Computed values

MACE-MPA-0 (machine-learned potential) predicts that tetragonal AlCu in P4/mmm (biaxial ε_∥ = +1.5%, (001) plane) has an E_strain of 0.841 meV atom⁻¹ and an average in-plane stress (tensile positive) of 0.684 GPa. r2SCAN+D3(BJ) predicts that triclinic ordered Sb₂Se₀.₅Te₂.₅ in P1 (biaxial ε_∥ = +1%, (100) plane) has an E_strain of 1.107 meV atom⁻¹ and an average in-plane stress (tensile positive) of 0.570 GPa. r2SCAN predicts that a sheet of SnGeBi4Se8 (+1% biaxial strain in its plane) has an E_strain of 1.233 meV atom⁻¹ and a mean normal membrane stress (tension positive) of 1.017 N/m. SevenNet-l3i5 (machine-learned potential) predicts that orthorhombic RuPtO₄ in Cmmm (uniaxial strain ∥ [010]: +1.5%, transverse dimensions constant) has an E_strain of 2.992 meV atom⁻¹ and a uniaxial stress σ (positive in tension) of 5.620 GPa. PBE predicts that hexagonal MoP in P6₃/mmc (+3% uniaxial strain parallel to [1-100]) has an E_strain of 10.39 meV atom⁻¹ and a uniaxial stress σ (positive in tension) of 7.554 GPa. LDA gives rock-salt LiCl (biaxial ε_∥ = -2%, (110) plane) an E_strain of 3.472 meV atom⁻¹ and an average in-plane stress (tensile positive) of -1.877 GPa. PET-OMat-S (machine-learned potential) predicts that monoclinic HfZr₂CN₂ in C2/m (biaxial ε_∥ = +1%, (001) plane) has an E_strain of 3.386 meV atom⁻¹ and an average in-plane stress (tensile positive) of 4.393 GPa. PET-MAD-S 1.6 (machine-learned potential) predicts that cubic Pb₂SnTiO₆ in Fm-3m (biaxial ε_∥ = -2.25%, (001) plane) has an E_strain of 14.37 meV atom⁻¹ and an average in-plane stress (tensile positive) of -8.307 GPa. PET-OMat-S (machine-learned potential) gives rhombohedral ordered GaP₀.₂As₀.₈ in R3m (biaxial ε_∥ = +1%, (0001) plane) an E_strain of 2.081 meV atom⁻¹ and an average in-plane stress (tensile positive) of 1.408 GPa. MS2 gives rock-salt InN in Fm-3m (-2.25% biaxial strain in the (001) plane) an E_strain of 17.18 meV atom⁻¹ and an average in-plane stress (tensile positive) of -9.453 GPa. PET-OMat-S (machine-learned potential) gives monoclinic HfZrCN in Pm (-1% uniaxial strain parallel to [010]) an E_strain of 1.484 meV atom⁻¹ and a uniaxial stress σ (positive in tension) of -3.881 GPa. Tersoff (force field) predicts that trigonal ordered Si₀.₅Ge₀.₅ in P-3m1 (biaxial ε_∥ = +1.2%, (0001) plane) has an E_strain of 3.754 meV atom⁻¹ and an average in-plane stress (tensile positive) of 2.315 GPa. PET-OMAD-S (machine-learned potential) predicts that SrSnBi2 in I4/mmm (+1.6% uniaxial strain along [110], other dimensions held) has an E_strain of 1.740 meV atom⁻¹ and a uniaxial stress σ (positive in tension) of 1.123 GPa. PET-MAD-S 1.6+D3(BJ) (machine-learned potential) gives NaCl-type LiH (+1% uniaxial strain parallel to [111]) an E_strain of 0.244 meV atom⁻¹ and a uniaxial stress σ (positive in tension) of 1.051 GPa. rigid-ion Morse (force field) gives monoclinic ordered Ba₀.₅Sr₀.₅TiO₃ in Cm (shear strain of +4.5% between the [100] and [010] directions) (remark: doubtful) an E_strain of 4.266 meV atom⁻¹ and a τ of 2.449 GPa. PET-OMat-S (machine-learned potential) gives monoclinic CoV₂S₂Se₂ in Cm (biaxial ε_∥ = +1%, (001) plane) an E_strain of 1.567 meV atom⁻¹ and an average in-plane stress (tensile positive) of 1.531 GPa.